Simulation summary

formula, space group, system, method, remark, result, expt.
MnAgAu₂S₄, I4̄2m, -, r²SCAN, -, density of states within about 0.4 eV of the Fermi level 0.563 states/eV per atom; spin polarisation near the Fermi level 40.97 %; highest zone-centre vibration of the computed cell 344.5 cm⁻¹; largest spin moment on one atom 3.300 μB, -
MgLaMn₂Al, I4̄m2, -, HSE06, doubtful: it relaxed to a cell whose proportions differ from the given one's by over 8%, lowest optical phonon at the zone centre (negative if imaginary) 89.66 cm⁻¹, -
Al₅P₂As₃, I4̄m2, under biaxial strain of +1% in the (110) plane, LDA, -, volume 21.6 Å³ per atom, -
Nb₃C₂P, P6₃/mmc, -, PBEsol, -, phonon-limited resistivity at 300 K 59.6 μΩ cm, -
ScAgSnS3, Cmc21, -, r²SCAN, -, formation energy -1.11 eV per atom, -
CaTi₂S₅, C2, -, GFN1-xTB (tight binding), -, volume 17.7 Å³ per atom, -
TaW₄, R3̄m, under biaxial strain of +1% in the (112̄0) plane, HSE06, -, volume 16.3 Å³ per atom, -
Sr4ZnIn, P4/mmm, "+2.4% uniaxial strain along [001], other dimensions held", r²SCAN, -, lowest optical phonon at the zone centre (negative if imaginary) 30.91 cm⁻¹, -
CaSbO₂Cl, P2₁/m, under biaxial strain of +1% in the (001) plane, HSE06, -, computed smallest direct gap 4.885 eV, -
Mn₂As, P4/nmm, -, mTASK, -, density of states within about 0.2 eV of the Fermi level 0.529 states/eV per atom; spin polarisation near the Fermi level -45.61 %; largest spin moment on one atom 4.310 μB, "ordered moment 3.5 μB (Cu2Sb (C38) type, for Mn, 298 K, B site, neutron diffraction)"
LaAuO₂, R3̄m, -, HSE06, -, computed smallest direct gap 3.842 eV, -
HfB, Cmcm, -, RPA@r2SCAN, -, formation energy -0.73 eV per atom, HfB (phase not stated): formation enthalpy -47 kcal/mol (298 K)
Mg₂SeTe, I4̄2d, at a pressure of 1.5 GPa, DD-RSH-CAM, -, computed smallest direct gap 3.799 eV, -
cubic SrCl₂, -, under biaxial strain of -1.5% in the (001) plane, PBEsol, -, density 3.254 g/cm³; mean distance to the nearest neighbour 2.973 Å; shortest distance from Cl to its first shell of neighbours 2.973 Å; longest distance from Cl to its first shell of neighbours 2.973 Å; strain normal to the (001) plane 0.905 %, "unstrained SrCl2 (fluorite, Fm-3m): density 3.052 g/cm³ (300 K, X-ray)"
AlAgCu₂, P4mm, -, SG4, -, "density of states within about 0.2 eV of the Fermi level 0.266 states/eV per atom; mean Fermi velocity 10.97 10⁵ m/s; Drude plasma energy (mean over directions) 8.143 eV; Drude plasma energy (in the basal plane) 8.180 eV; Drude plasma energy (along c) 8.068 eV; resistivity times mean free path, ρλ (mean over directions) 8.316 10⁻¹⁶ Ω m²", -
AlInWO₆, P312, "(101̄0) in-plane biaxial strain of +2%, no out-of-plane cell relaxation", r²SCAN, -, static dielectric constant 41.9, -